First-principles data

At the LMBJ level, B2NP (No. 122) (pressure: 3 GPa) shows a calculated direct band gap of 3.288 eV.